DFT results

a-InGaZnO4 model prepared by cooling at 3 K/ps, Ga atom (bonded to 4 O; 2.85 Å from the defect) at interstitial H (charge -1; as H on metal; nearest metals Ga at 1.6 Å, Zn at 2.0 Å, Ga at 2.7 Å, Ga at 2.8 Å and Zn at 3.0 Å) by HSE06 on r2SCAN geometries (remark: such values missed their lab check; a learned potential made the glass; usually not the lowest form at this charge) => ⁷¹Ga quadrupolar coupling constant C_Q 25.5 MHz